{"compound": "Ni2PdPt2Fe5", "space_group": "P4mm", "system": "Mo incorporated on the Fe sublattice (next to 4 Fe and 8 Ni), 20% Mo doping", "method": "r²SCAN", "lattice parameter a [Å]": 2.674, "c-axis length [Å]": 18.45, "average of the 12 shortest interatomic distances from the doping site [Å]": 2.658, "lattice volume change on a per-atom basis [%]": 2.637}